Calculated properties

When an Al vacancy (VAl) in delafossite AlCuO2 [R-3m] (in the growth that favours it most) is calculated with r2SCAN with HSE06 band edges (remark: further charges may be stable), the energy of defect formation with the Fermi level at the gap centre is 1.68 eV.
We ran r2SCAN with HSE06 band edges on a substitutional Tb impurity at the Sr site (Tb_Sr) in monoclinic VSr2N3 [C2/c] (site 8f at 0.25 0.11 0.42, in the growth that favours it most) (remark: further charges may be stable) and found that its energy of defect formation with the Fermi level at the gap centre is -0.50 eV.
We ran r2SCAN+rVV10 with HSE06 band edges on a substitutional N impurity at the S site (NS) in monoclinic Ag3SbSe2S2 [C2] (in the growth that favours it most) and found that its energy of defect formation with the Fermi level at the gap centre is 3.69 eV.
We ran r2SCAN with HSE06 band edges on a substitutional Mg impurity at the Cu site (MgCu) in triclinic WCu2O4 [P-1] (site 2i at 0.22 0.7 0.4, in the growth that favours it most) (remark: further charges may be stable) and found that its energy of defect formation with the Fermi level at the gap centre is 1.45 eV.